We ran r2SCAN on ordered CoGa0.5Al0.5 (space group Fm-3m, #225) and found that its density is 7.74 g/cm³, its energy above competing phases is 2 meV/atom, its cohesive energy is 4.33 eV/atom and its states at Fermi level is 0.21 per eV per atom.
When KCu2PS4 (space group Pbcm) (no spin) is calculated with r2SCAN, the density is 2.90 g/cm³ and the cohesive energy is 3.57 eV/atom.